amorphous Al2O3 with 7.2×10¹⁴ OH/cm², reaction O-[C3H9Si]* + Mo(NtBu)2(NMe2)2 → O-Mo(NtBu)2(NMe2)* + [C3H9Si]NMe2 (Mo(NtBu)2(NMe2)2 = bis(tert-butylimido)bis(dimethylamido)molybdenum) at a full inhibitor layer of (dimethylamino)trimethylsilane (bound by SiMe3(NMe2) + H* → SiC3H9* + C2H7N; 2.7 per nm²), 1.11 nm² surface unit cell
functional: ωB97M-V//r²SCAN+rVV10
remark: not checked against measurements; one patch of a glass that a learned potential made; the slab has a lower form
transition-state energy relative to the separated reactants: 1.06 eV
reaction energy before product desorption, relative to the separated reactants: 0.09 eV
reaction energy between isolated reactants and isolated products: 0.71 eV

H-terminated Si(110) (one H per top-layer Si atom)
functional: HSE06 ΔSCF on r²SCAN+rVV10 geometries
Si 2p3/2 binding energy (interior line, about 4 Å deep, referenced to the vacuum level, calibrated to one measured line): 103.96 eV

4H-SiC, Na atom occupying a C lattice site (Na_C), at the 2b Wyckoff position with 4 Si nearest neighbours, average distance 1.88 Å
functional: DFT-r2SCAN
remark: this charge state isn't settled
Na–Si nearest-neighbour bond length for charge 0: 2.37 angstrom
Δr(Na) from the lattice site, q = 0: 0.95 angstrom
Na–C nearest-neighbour bond length for charge -1: 2.35 angstrom
Δr(Na) from the lattice site, q = -1: 0.94 angstrom

dried amorphous SiO2, with strained, exposed Si and 1.4 free OH per nm², reaction O-H* + PH3 → O-PH2* + H2, 1.45 nm² cell
functional: r²SCAN+rVV10
remark: not checked against measurements; one patch of a glass that a learned potential made; other bonds change too; the slab has a lower form
reaction energy before product desorption, relative to the separated reactants: 0.14 eV
reaction energy between isolated reactants and isolated products: 0.16 eV
desorption energy of the gaseous by-product: 0.02 eV